Crystal & Symmetry & Functional & Remark & Average electron effective mass [mₑ] \\
\hline
Sn₃Br₂I₄ & P-3m1, no. 164 & vdW-DF-cx & - & 0.39 \\
Cu₂BiAlSe₄ & I-42m, no. 121 & DFT (PBEsol) & doubtful: the gap is so narrow that the bands may be inverted & 0.67 \\